Computed values

We ran ωB97X-D3(BJ) on gaseous La(NH2)(OiPr)2⁺ (doublet, cation of: amidodiisopropoxolanthanum) and found that its La–N distance is 2.647 Å, its center-to-ligand La-O separation is 2.102 Å, its θ_min(N–La–O) is 88 degrees, its widest angle at lanthanum between La–N and La–O bonds is 90 degrees and its O–La–O angle is 108 degrees.